compound; symmetry; theory; result
Mn₈Ta₃Si; P3m1, no. 156; r2SCAN; "electrons per atom (filled shells, Ta 5d) 4.1; band centre from the Fermi level (filled shells, Ta 5d) -2.49 eV; electrons per atom (filled shells, Mn 3d) 5.8; band centre from the Fermi level (filled shells, Mn 3d) -2.63 eV; electrons per atom (filled shells, Si 3p) 3.1; band centre from the Fermi level (filled shells, Si 3p) -4.34 eV"
Au₂Ho₅Sb; I4/mcm, no. 140; r2SCAN; "electrons per atom (filled shells, Sb 5p) 3.8; band centre from the Fermi level (filled shells, Sb 5p) -3.07 eV"
La2ZnRuO6; R-3; r2SCAN; "electrons per atom (filled shells, La 5d) 1.2; band centre from the valence band top (filled shells, La 5d) -4.39 eV; electrons per atom (filled shells, La 4f) 0.2; band centre from the valence band top (filled shells, La 4f) -3.43 eV; electrons per atom (filled shells, Zn 3d) 9.9; band centre from the valence band top (filled shells, Zn 3d) -6.02 eV"
Ni₄Sc₃B₄C₃; I4/mmm, no. 139; r2SCAN; "electrons per atom (filled shells, C 2p) 3.4; band centre from the Fermi level (filled shells, C 2p) -3.74 eV"